Calculated properties

1. gas-phase reaction Te(OiPr)2 → Te(OH)(OiPr) + propene: transition-state theory on CCSD(T)//PBE0-D3(BJ) (remark: not checked against measurements) log10 of the high-pressure rate constant in s⁻¹ (200 °C) -12.5, log10 of the high-pressure rate constant in s⁻¹ (300 °C) -7.9, log10 of the high-pressure rate constant in s⁻¹ (400 °C) -4.6
2. gas-phase reaction Zr(MeCp)(OiPr)3 → Zr(MeCp)(OH)(OiPr)2 + propene: transition-state theory on PBE0-D3(BJ) (remark: not checked against measurements) log10 of the high-pressure rate constant in s⁻¹ (200 °C) -15.2, log10 of the high-pressure rate constant in s⁻¹ (300 °C) -10.1, log10 of the high-pressure rate constant in s⁻¹ (400 °C) -6.6